Simulation summary

Hg4 Pb2 S3 Se3 [P1, #1], +2% biaxial strain in the (001) plane
functional: PET-OMAD-S (machine-learned potential)
cell volume per atom: 29 Å³ per atom

YAlIn2F8 [P-1]
functional: DFT (PBEsol)
direction-averaged optical dielectric constant: 3.173
directionally averaged long-wavelength refractive index: 1.781